We ran PBE on CsSn2As2 [R-3m, rhombohedral] and found that its theoretical energy band gap is 0.00 eV.
When MgHg2 [I4/mmm, tetragonal] is calculated with PBE, the crystallographic density Dx is 10.34 g/cm³, the decomposition energy (negative if stable) is 14 meV atom⁻¹, the cohesive energy is 0.75 eV/atom and the electronic density of states at the Fermi level N(EF) is 0.28 per eV per atom.
When CsAg2PS4 [C2/c, monoclinic] is calculated with r2SCAN+rVV10, the theoretical smallest valence-to-conduction band separation at the same k-point is 2.23 eV.
We ran HSE06 on low-temperature orthorhombic NaCN [Pmmn, orthorhombic] and found that its high-frequency dielectric constant ε∞ is 2.14, its wavenumber of the lowest optical phonon at the Γ point is -28 cm^-1 and its maximum zone-center phonon frequency with LO-TO splitting is 2195 cm^-1.
When Cs2NaSbS4 [I-42m] is calculated with r2SCAN+rVV10, the formation enthalpy is -1.04 eV/atom.
When MgH2 [I4_1/amd, tetragonal] is calculated with r2SCAN, the incompressibility is 46 GPa. Experimentally, MgH2 (distorted CaF2 type) has a bulk modulus of 47.4 GPa.
When BaNbO2N [P4mm] is calculated with HSE06, the theoretical smallest valence-to-conduction band separation at the same k-point is 3.07 eV.
When MgPdSn [F-43m] is calculated with PBEsol, the crystallographic density Dx is 6.71 g/cm³ and the electronic density of states at the Fermi level N(EF) is 0.43 per eV per atom.
When Li2PtAu [P4/mmm, tetragonal] is calculated with PBEsol, the formation enthalpy is -0.50 eV/atom.
When RbBa2AgO4 [I4/mmm, tetragonal] is calculated with r2SCAN+rVV10, the crystallographic density Dx is 6.11 g/cm³, the decomposition energy (negative if stable) is 18 meV atom⁻¹ and the cohesive energy is 4.34 eV/atom.
When Rb2LiGaF6 [R-3m, rhombohedral] is calculated with r2SCAN, the net spin moment is 0.00 Bohr magnetons per atom.
We ran linear response in PBEsol on Mo2PH [P6_3/mmc, hexagonal] and found that its electron-phonon coupling strength is 0.27.